A neutral Si antisite on the Ge site (SiGe) (next to 4 Si) in Ge4Si9C [No. 8] (28-atom supercell, referenced to the pure elements) was studied in PET-OMat-S (machine-learned potential), where its formation energy equals -0.07 eV. A neutral interstitial B atom (B_i) in AlV15 [No. 221] (32-atom cell, V-rich growth conditions) was studied in r2SCAN meta-GGA, where its formation energy equals 0.38 eV. A neutral Hf vacancy (12-fold site) in HfZrS3Te [P2/m] (24-atom cell, from the pure elements) was studied in r²SCAN+D3(BJ) (remark: doubtful: it includes the strain energy of another functional's geometry), where its formation energy equals 5.98 eV. A neutral Mg self-interstitial (Mg_i) in ordered Ba0.75Sr0.25Mg2 [No. 160] (48-atom supercell, referenced to the pure elements) was studied in DFT (PBEsol), where its formation energy equals 1.49 eV.